r2SCAN predicts that tetragonal ordered Sn0.5Si0.5Se2 in No. 82 has a G-modulus of 12 GPa and a Young's modulus (Y) of 29 GPa.
r2SCAN predicts that rhombohedral Gd2Y2O4TeF2 in No. 166 has a G-modulus of 62 GPa and a Young's modulus (Y) of 160 GPa.
r2SCAN predicts that Ba3Pb2Be4Ti4O17 in C2 has a G-modulus of 63 GPa and a Young's modulus (Y) of 160 GPa.
r2SCAN predicts that Ti3BeB5 in R32 has a G-modulus of 242 GPa and a Young's modulus (Y) of 541 GPa.
r2SCAN+rVV10 predicts that hexagonal CsMo3O9 in No. 191 has a G-modulus of 111 GPa and a Young's modulus (Y) of 278 GPa.
r2SCAN+rVV10 predicts that rhombohedral GST-124 (GeSb2Te4) in No. 160 has a G-modulus of 22 GPa and a Young's modulus (Y) of 53 GPa.
r2SCAN predicts that monoclinic CsRbZrTe3 in No. 14 has a G-modulus of 6 GPa and a Young's modulus (Y) of 17 GPa.
r2SCAN+rVV10 gives tetragonal Rb5PdO2Te in No. 123 a G-modulus of 8 GPa and a Young's modulus (Y) of 21 GPa.
r2SCAN gives hexagonal Ti3Se4 in No. 176 a G-modulus of 41 GPa and a Young's modulus (Y) of 99 GPa.
r2SCAN predicts that Pd2CuSn4 in R-3m has a G-modulus of 30 GPa and a Young's modulus (Y) of 81 GPa.
r2SCAN+rVV10 predicts that trigonal Ra6PdTe3 in No. 164 has a G-modulus of 8 GPa and a Young's modulus (Y) of 21 GPa.
r2SCAN+rVV10 gives rhombohedral La4Ru2Cl in No. 166 a G-modulus of 15 GPa and a Young's modulus (Y) of 41 GPa.